Task: estimate the r²SCAN+U result for La2NiMnO6 in R-3.
Answer: E_form -2.7 eV atom⁻¹

Q: What does r²SCAN give for Ga₃O₂N in Cmce, no. 64?
A: The magnetization M is 0.0 Bohr magnetons per atom.

Task: estimate the r²SCAN+rVV10 result for Ta(CN₂)N in C2/m, no. 12.
Answer: V/N 13 Å^3/atom

When CaSc2O4 (Pnma) is measured, the density is 3.89 g/cm³.
Task: estimate the r²SCAN+rVV10 result for CaSc2O4 in Pnma.
Answer: crystal density 3.95 g cm⁻³, formation energy with respect to competing phases -24 meV/atom and cohesive energy (E_coh) 6.91 eV atom⁻¹

Task: estimate the r²SCAN+rVV10 result for Tl3GaSb4 in Cm.
Answer: E_form 0.0 eV atom⁻¹

Task: estimate the r²SCAN+rVV10 result for In4Bi3Sb in P4mm.
Answer: E_form 0.0 eV atom⁻¹

Q: What does r²SCAN+rVV10 give for Y2Ni2S5 in P3?
A: The E_form is -1.5 eV atom⁻¹.

Task: estimate the r²SCAN result for LiBe₄BN₄ in Pmmn, no. 59.
Answer: V/N 7 Å^3/atom

Q: What does r²SCAN+rVV10 give for Pt₂ScInTe₅ (platinum scandium indium telluride) in P3̄m1, no. 164?
A: The E_form is -0.7 eV atom⁻¹.

Q: What does r²SCAN+rVV10 give for Sc₂WTe₅ (scandium tungsten telluride) in P1, no. 1?
A: The E_form is -0.9 eV atom⁻¹.

Q: What does r²SCAN+DMFT at 600 K with a fixed double counting, paramagnetic give for La₃MnN₅ (lanthanum manganese nitride) in I4/mcm, no. 140 (double counting: fixed, bands: r2scan, kelvin: 600)?
A: The gap in the paramagnetic DMFT spectral function is 0.0 eV, the DFT+DMFT mass enhancement factor is 1.49, the Sommerfeld coefficient γ per formula unit from DMFT is 23.0 mJ/(mol K²), the maximum persistent local moment μ_loc (one Cartesian component, paramagnetic DMFT) is 0.63 Bohr magnetons and the largest equal-time local moment ⟨m_z²⟩^(1/2) from dynamical mean-field theory (DMFT) is 1.87 Bohr magnetons.

Task: estimate the r²SCAN+U+rVV10 result for MnRuO3(SO4) in Cmc21.
Answer: crystal density 2.75 g cm⁻³ and formation energy with respect to competing phases 165 meV/atom